r2SCAN ΔSCF on r2SCAN+rVV10 geometries predicts that a Cl atom (bonded to W) of intact adsorbed WCl5 on clean C54 TiSi2(001) surface (adsorbed at an areal density of 0.64/nm²) (remark: not checked against measurements; the thin slab distorts; the surface is metastable, as it has a lower form; at best metastable, as a reacted form is lower; a charge-transfer final state, so the main line may lie higher) has a Cl 2p3/2 binding energy shift relative to Cl bonded to H in gas-phase HCl (work function of the adsorbate-free surface added) of -6.28 eV and a Cl 2p3/2 BE shift due to final-state effects, referenced to Cl bound to H in HCl vapor (WF of the adsorbate-free surface added to the BE) of -3.57 eV. PBEsol ΔSCF on r2SCAN+rVV10 geometries predicts that a Cl atom (bonded to Si, and to Hf of the surface) of intact adsorbed SiMe3Cl on bare monoclinic-phase HfO2 (001) substrate (adsorbed at an areal density of 0.95/nm²) (remark: not checked against measurements; the surface is metastable, as it has a lower form; at best metastable, as a reacted form is lower; a bond of the surface opens) has a Cl 2p3/2 binding energy shift relative to Cl bonded to Si in gas-phase trimethylchlorosilane of 0.91 eV.